Simulation summary

LAK ΔSCF on r²SCAN geometries gives the O atom (of those within 4 Å) whose 1s level changes most at an O vacancy (charge 0) in a-InGaZnO4 obtained at a quenching rate of 270 K ps⁻¹ (remark: not checked against measurements; a learned potential made the glass; some sites may ionize in a larger cell; some sites aren't minima in HSE06; some sites include a lasting rearrangement of the glass) an average O 1s BE shift for the 3 sites with 2 In and 2 Zn nearest neighbors (vs. the O mean in the defect-free film) of -0.40 eV, a mean O 1s core-level binding-energy shift over the 4 sites bonded to 3 In (relative to the O mean in the defect-free film) of -0.78 eV and an average O 1s binding energy shift of the 3 O atoms coordinated by 1 In, 1 Ga and 1 Zn, with respect to the O average in the defect-free film of 0.17 eV.
LAK on r²SCAN geometries predicts that a Zn atom (bonded to 3 O; to 4 O without the defect; 2.58 Å from the defect) at an O vacancy holding two H (charge +2; as one H on metal and a hydroxyl; the missing O was bonded to 2 In and 2 Zn; nearest metals Zn at 1.9 Å, In at 2.2 Å, In at 2.2 Å, Zn at 2.6 Å and Zn at 3.5 Å) in amorphous phase of In-Ga-Zn-O with 2:1:1 cation stoichiometry (remark: such values missed their lab check; a learned potential made the glass) has a ⁶⁷Zn quadrupole coupling C_Q (eQV_zz/h) of 58.9 MHz.